DFT results

Compound & Symmetry & Method & Remark & Enthalpy of formation [eV per atom] & experiment \\
\hline
LuTaN2 & P63/mmc & SevenNet-0 (machine-learned potential) & - & -1.55 & - \\
HgPb$_{3}$Se$_{3}$Te & R3m, No. 160 & PBEsol & - & -0.30 & - \\
CsTlSnF$_{6}$ & P312, No. 149 & PET-MAD-S 1.6 (machine-learned potential) & - & -2.71 & - \\
YBiO$_{2}$Se & Cmcm, No. 63 & PBEsol & - & -2.07 & - \\
Sc$_{8}$Si$_{5}$C & I-4, No. 82 & optB88-vdW & doubtful: it includes the strain energy of another functional's geometry & -0.69 & - \\
NbMoAl$_{6}$ & P4/mmm, No. 123 & PBEsol & - & -0.35 & - \\
TiPtZn & P-3m1 & TM & - & -0.66 & - \\
ScHf$_{2}$NbO$_{8}$ & I-4, No. 82 & PBEsol & - & -3.32 & - \\
rubidium hexafluorobromate & R-3m, No. 166 & PET-MAD-S 1.6 (machine-learned potential) & - & -1.62 & - \\
Nb$_{4}$Ni & C2/m, No. 12 & HSE06 & - & 0.08 & - \\
WTaRuNi & Pmmm, No. 47 & optPBE-vdW & - & -0.11 & - \\
Zr2SiGe & Pmn21 & PBEsol & - & -0.96 & - \\
platinum monoboride & P6$_{3}$/mmc, No. 194 & PBEsol & - & 0.03 & - \\
ordered AlP$_{0.5}$As$_{0.5}$ & R-3m, No. 166 & PET-OMat-S (machine-learned potential) & - & -0.28 & - \\
germanium disulfide & Ibam, No. 72 & RPA@r2SCAN & doubtful: it includes the strain energy of another functional's geometry & -0.48 & GeS2 (phase not stated): formation enthalpy = -125.4 kJ/mol (298 K) \\
Na2HfWO6 & R-3 & r2SCAN+D3(BJ) & - & -2.77 & - \\
KSe8 & I-4m2 & MS-B86bl & - & -0.08 & - \\
Be$_{4}$CdZn$_{3}$Se$_{8}$ & P3m1, No. 156 & LDA & doubtful: it includes the strain energy of another functional's geometry & -0.65 & - \\
RuNO$_{2}$F$_{6}$ & Cmmm, No. 65 & SevenNet-0+D3(BJ) (machine-learned potential) & doubtful: it relaxed to a cell whose proportions differ from the given one's by over 8% & -1.26 & - \\
LaZn$_{3}$Si & P4mm, No. 99 & MACE-MPA-0 (machine-learned potential) & - & -0.40 & - \\
Sr2Ir3Au & R-3m & r2SCAN & - & -0.36 & - \\
TaNb2N5 & Cmc21 & r2SCAN+SOC & - & -1.14 & - \\
Ti$_{3}$As$_{4}$ & I-43d, No. 220 & r2SCAN & - & -0.70 & - \\
Y2Pt3PdSi2 & P3m1 & PBEsol & - & -1.06 & - \\
ZrSe2I2 & C2/m & PET-OMat-S+D3(BJ) (machine-learned potential) & - & -1.08 & - \\
TaIrPtZn & I-4m2, No. 119 & PET-OMat-S (machine-learned potential) & - & -0.58 & - \\
YRuGa & P-6m2 & r2SCAN+SOC & - & -0.52 & - \\
PtNiCu2 & P4/mmm & PBEsol & - & -0.06 & - \\
Zr$_{2}$TiC$_{3}$ & Immm, No. 71 & r2SCAN & - & -0.99 & - \\
BaCaCd2Ag2 & P-3m1 & PBEsol & - & -0.30 & - \\
B$_{3}$Al$_{2}$N$_{3}$P$_{2}$ & R3m, No. 160 & HSE06 & - & -0.39 & - \\
V$_{4}$CN$_{3}$ & Pmm2, No. 25 & HSE06 & doubtful: it includes the strain energy of another functional's geometry & -1.02 & - \\